Computed values

We ran r2SCAN+rVV10 on the (01-12) surface of trigonal AlSrGeH (space group P3m1) (remark: may be polar) and found that its surface energy is 1.08 J m-2.
We ran HSE06 on orthorhombic Bi2Th (space group Pnma) and found that its theoretical band gap is 0.00 eV.
We ran the study of a defect (r2SCAN+rVV10, against HSE06's band edges) on As replacing Se in trigonal ordered Mg0.8Cd0.2Se (space group P3m1) and found that its defect formation energy at mid-gap under the most favorable growth conditions is 0.98 eV.
When a neutral Ti vacancy in Ti2WO6 (space group P-31m) (Ti-rich) is calculated with r²SCAN, the energy of formation is 3.33 eV.
When 1T-HfS2 (space group P-3m1) is calculated with optB86b-vdW, the ρ is 6.08 g/cm³ and the E_hull (compound itself excluded from the hull) is -68 meV atom⁻¹. Experiment gives HfS2 (P-3m1) a density of 6.03 g/cm³.
We ran r2SCAN+rVV10 on monoclinic tetraarsenic tetraselenide (space group P21/c) and found that its ρ is 4.75 g/cm³, its E_hull (compound itself excluded from the hull) is 5 meV atom⁻¹ and its energy of cohesion is 2.99 eV atom⁻¹. When it is measured, the density is 4.811 g/cm³ (monoclinic).
When Sb4Te3Se3 (space group R3m) is calculated with rev-vdW-DF2, the ρ is 6.16 g/cm³ and the E_hull (compound itself excluded from the hull) is 0 meV atom⁻¹.
When orthorhombic Zr3S (space group Cmcm) is calculated with r²SCAN, the modulus of rigidity (G) is 59 GPa and the tensile modulus is 152 GPa.
When H at an interstitial site in orthorhombic ordered Hg0.75Cd0.25Se (space group Pmn21) is calculated with the study of a defect (r2SCAN, against HSE06's band edges), the defect formation energy at mid-gap under the most favorable growth conditions is 0.67 eV.
We ran r²SCAN on monoclinic Al2Se2S (space group Cc) and found that its ρ is 3.32 g/cm³, its E_hull (compound itself excluded from the hull) is 5 meV atom⁻¹ and its energy of cohesion is 4.12 eV atom⁻¹.
We ran r2SCAN+rVV10 on tetragonal CdAu2Sm2 (space group P4/mbm) and found that its ρ is 11.19 g/cm³, its E_hull (compound itself excluded from the hull) is 6 meV atom⁻¹ and its N(EF) is 0.76 per eV per atom.
When the (101) surface of L10 iron palladium is calculated with BEEF-vdW, on RPBE's structures, the energy of adsorption Ead of oxygen at the BEEF-vdW level is -0.27 eV.
We ran HSEsol on hexagonal GaSr3N3 (space group P63/m) and found that its E_f is -0.72 eV atom⁻¹.
When the (100) surface of tetragonal ordered Mg0.5Hg0.5SnP2 (space group I-4) is calculated with the study of adsorption in HSE06 (starting from r2SCAN's structures), the adsorption energy E_ads of CO calculated with the HSE06 hybrid functional is -0.31 eV.
We ran r²SCAN on SrZrF6 (space group Cmme) and found that its theoretical band gap is 7.18 eV.
We ran r2SCAN+rVV10 on orthorhombic Cu2Y5Te2 (space group Cmce) and found that its ΔE for the lowest-energy site swap of two unlike atoms is 1.05 eV.
We ran HSEsol on orthorhombic HgBaGeTe4 (space group Ama2) and found that its theoretical direct band gap is 1.15 eV, its theoretical SOC-corrected band gap is 0.78 eV and its ρ is 6.10 g/cm³.
When Li2ZrN2 (space group P-3m1) is calculated with r2SCAN+rVV10, the theoretical band gap is 2.12 eV.
When B at an interstitial site in pyrochlore Ru2Lu2O7 is calculated with r²SCAN (remark: may include the filling of a band), the binding energy (BE) of one additional B atom is 0.26 eV.
We ran r²SCAN on the (10-11) surface of rhombohedral Cu4BaAs2 (space group R-3m) and found that its vacuum work function is 3.58 eV.
When Hf5Ga4 (space group Pnma) is calculated with a learned potential, on slabs that it relaxed and DFT didn't, the ⟨γ⟩_Wulff (MLIP-relaxed slabs, not DFT-relaxed) is 2.048 J m-2, the surface area share of the dominant form in the equilibrium morphology (slabs relaxed by ML potential, not DFT) is 15 %, the flatness of the equilibrium crystal shape from slabs relaxed with a machine-learning potential rather than DFT is 1.01, the elongation of the Wulff construction from slabs optimized with a machine learning interatomic potential but not with DFT is 1.01 and the Wulff particle sphericity Ψ (surface slabs relaxed by a machine-learning force field, not DFT) is 0.98.
We ran r²SCAN on rhombohedral Co4NaO8 (space group R-3m) and found that its ρ is 4.26 g/cm³, its E_hull (compound itself excluded from the hull) is 34 meV atom⁻¹ and its energy of cohesion is 4.55 eV atom⁻¹.
We ran r2SCAN+rVV10 on tetragonal SnTiO4 (space group P-421m) and found that its ρ is 5.71 g/cm³, its E_hull (compound itself excluded from the hull) is 40 meV atom⁻¹ and its energy of cohesion is 5.92 eV atom⁻¹.
We ran r²SCAN on orthorhombic ZnIr2Ca2 (space group Immm) (remark: the magnetic order is undecided) and found that its net magnetic moment μ is 0.00 μB/atom.
We ran r²SCAN on Be35CoSe36 (space group P1) and found that its E_f is -0.82 eV atom⁻¹.
We ran the study of doping limits (r2SCAN, against HSE06's band edges) on tetragonal SnIn2CdAs4 (space group I-42m) and found that its n-type Fermi-level pinning position below the conduction band edge is -0.68 eV and its p-type doping limit relative to the valence band maximum is 0.20 eV.
When the (001) surface of Rb2TaNiSe4 (space group C2/c) is calculated with r2SCAN+rVV10, the surface energy is 0.19 J m-2.
We ran an optimally tuned hybrid with spin-orbit coupling on tetragonal CuLiO (space group I4/mmm) and found that its theoretical band gap is 2.73 eV.
When cubic Al4LaSr (space group F-43m) is calculated with r²SCAN, the net magnetic moment μ is 0.00 μB/atom.
When tetragonal WSn7Zn8Cu8Ag8Se32 (space group I-4) is calculated with r2SCAN+rVV10, the theoretical band gap is 0.00 eV.
When the (010) surface of Pd3Ag5 (space group Cmmm) is calculated with r²SCAN, the surface energy is 1.28 J m-2.
When IrSbS (space group Pca21) is calculated with r2SCAN+rVV10, the E_f is -0.60 eV atom⁻¹.